First-principles data

Rb3Bi3Te2SSe3 in Cm, no. 8 | PBEsol (remark: doubtful) | directional harmonic mean hole mass ⟨1/m_h*⟩⁻¹: 0.697 m_0